{"formula": "Mo((CH₃)₃CN)2Cl₂* → Mo((CH₃)₃CN)2Cl* + Cl* over Mo(110) at 14.3 preadsorbed Al per nm²", "case": "slab area 1.75 × 10⁻¹⁴ cm² per cell", "xc": "harmonic transition-state theory on r2SCAN+rVV10//rev-vdW-DF2", "remark": "the same calculation in rev-vdW-DF2 missed its lab check on clean surfaces' barriers; an adsorbed state may be short-lived; it may split as it lands; may be too fast, as any rise to the separated fragments isn't counted", "log10(k1/s⁻¹), forward step, T = 200 °C": 12.5, "log10(k1/s⁻¹), forward step, T = 300 °C": 12.6, "log10(k1/s⁻¹), forward step, T = 400 °C": 12.7}
{"formula": "beta-Si₃N₄", "case": "boron–magnesium complex (B_Si–Mg_Si), charge -2, spin 1/2, about Cs symmetry, nucleus: Si with 4 N at 1.72 to 1.74 Å, 1.74 Å from the atom with the most spin", "xc": "HSE06 hybrid DFT", "remark": "the isotropic part lacks core polarization", "²⁹Si a_iso [MHz]": 31.9, "²⁹Si anisotropic hyperfine parameter b (with A∥ = a + 2b) [MHz]": -0.90}